Computed values

MgGa4S7 in Pmn21, no. 31
functional: r2SCAN shifted to the HSE06 gap
absorption threshold for vertical transitions at α = 1 μm⁻¹: 3.64 eV
theoretical absorption edge offset above Eg: 0.19 eV
absorption threshold for vertical transitions at α = 10 μm⁻¹: 4.27 eV
α_dir(589 nm): 0.00 per μm
ideal solar cell efficiency η (thickness L = 0.5 μm, direct absorption): 0.8 %

BiCoSeO6 in P-31c, no. 163
functional: r2SCAN+U shifted to the HSE06 gap
absorption threshold for vertical transitions at α = 1 μm⁻¹: 3.24 eV
theoretical absorption edge offset above Eg: 0.19 eV
absorption threshold for vertical transitions at α = 10 μm⁻¹: 3.86 eV
α_dir(589 nm): 0.00 per μm
ideal solar cell efficiency η (thickness L = 0.5 μm, direct absorption): 2.4 %

KRhZnH6 in P312, no. 149
functional: r2SCAN shifted to the HSE06 gap
absorption threshold for vertical transitions at α = 1 μm⁻¹: 4.26 eV
theoretical absorption edge offset above Eg: 1.22 eV
absorption threshold for vertical transitions at α = 10 μm⁻¹: 4.53 eV
α_dir(589 nm): 0.00 per μm
ideal solar cell efficiency η (thickness L = 0.5 μm, direct absorption): 0.0 %

C5H3CoN8NaO2 in C2/c, no. 15
functional: r2SCAN+rVV10 shifted to the HSE06 gap
absorption threshold for vertical transitions at α = 1 μm⁻¹: 3.17 eV
theoretical absorption edge offset above Eg: 0.00 eV
absorption threshold for vertical transitions at α = 10 μm⁻¹: 3.71 eV
α_dir(589 nm): 0.00 per μm
ideal solar cell efficiency η (thickness L = 0.5 μm, direct absorption): 2.8 %

LiSO3Br in C2/m
functional: r2SCAN+rVV10 shifted to the HSE06 gap
absorption threshold for vertical transitions at α = 1 μm⁻¹: 5.63 eV
theoretical absorption edge offset above Eg: 0.67 eV
absorption threshold for vertical transitions at α = 10 μm⁻¹: 6.39 eV
α_dir(589 nm): 0.00 per μm
ideal solar cell efficiency η (thickness L = 0.5 μm, direct absorption): 0.0 %

Ba4MgGe2N6 in Fddd, no. 70
functional: r2SCAN shifted to the HSE06 gap
absorption threshold for vertical transitions at α = 1 μm⁻¹: 3.03 eV
theoretical absorption edge offset above Eg: 0.20 eV
absorption threshold for vertical transitions at α = 10 μm⁻¹: 3.50 eV
α_dir(589 nm): 0.00 per μm
ideal solar cell efficiency η (thickness L = 0.5 μm, direct absorption): 4.2 %

K3PmHo2S6 in C2/m, no. 12
functional: r2SCAN+rVV10 shifted to the HSE06 gap
remark: 4f levels left out
absorption threshold for vertical transitions at α = 1 μm⁻¹: 3.83 eV
theoretical absorption edge offset above Eg: 0.64 eV
absorption threshold for vertical transitions at α = 10 μm⁻¹: 3.94 eV
α_dir(589 nm): 0.00 per μm
ideal solar cell efficiency η (thickness L = 0.5 μm, direct absorption): 0.2 %

SrBr2 in Pnma, no. 62
functional: r2SCAN+rVV10 shifted to the HSE06 gap
absorption threshold for vertical transitions at α = 1 μm⁻¹: 5.87 eV
theoretical absorption edge offset above Eg: 0.18 eV
absorption threshold for vertical transitions at α = 10 μm⁻¹: 6.33 eV
α_dir(589 nm): 0.00 per μm
ideal solar cell efficiency η (thickness L = 0.5 μm, direct absorption): 0.0 %

CdReO4Cl in C2/m
functional: r2SCAN shifted to the HSE06 gap
absorption threshold for vertical transitions at α = 1 μm⁻¹: 4.51 eV
theoretical absorption edge offset above Eg: 0.16 eV
absorption threshold for vertical transitions at α = 10 μm⁻¹: 5.56 eV
α_dir(589 nm): 0.00 per μm
ideal solar cell efficiency η (thickness L = 0.5 μm, direct absorption): 0.0 %

NaH2Cl3 in P21/m
functional: r2SCAN+rVV10 shifted to the HSE06 gap
absorption threshold for vertical transitions at α = 1 μm⁻¹: 6.90 eV
theoretical absorption edge offset above Eg: 0.26 eV
absorption threshold for vertical transitions at α = 10 μm⁻¹: 7.38 eV
α_dir(589 nm): 0.00 per μm
ideal solar cell efficiency η (thickness L = 0.5 μm, direct absorption): 0.0 %

LaAcO2Te in I4mm, no. 107
functional: r2SCAN shifted to the HSE06 gap
absorption threshold for vertical transitions at α = 1 μm⁻¹: 3.06 eV
theoretical absorption edge offset above Eg: 0.18 eV
absorption threshold for vertical transitions at α = 10 μm⁻¹: 3.23 eV
α_dir(589 nm): 0.00 per μm
ideal solar cell efficiency η (thickness L = 0.5 μm, direct absorption): 3.6 %

CaMo2O4 in Pmmn
functional: r2SCAN+U shifted to the HSE06 gap
absorption threshold for vertical transitions at α = 1 μm⁻¹: 2.86 eV
theoretical absorption edge offset above Eg: 0.05 eV
absorption threshold for vertical transitions at α = 10 μm⁻¹: 3.37 eV
α_dir(589 nm): 0.00 per μm
ideal solar cell efficiency η (thickness L = 0.5 μm, direct absorption): 6.1 %